First-principles data

[r2SCAN+rVV10 shifted to the HSE06 gap] RbLiUSe3 (rubidium lithium uranium selenide) (space group Cmcm, #63): static refractive index n(0) = 2.23, ion-clamped dielectric constant = 4.95, optical constant n at 589 nm = 2.36, double refraction at long wavelengths = 0.211, Δn(589 nm) = 0.292, energy at which direct absorption first reaches 1 per micrometre = 2.64 eV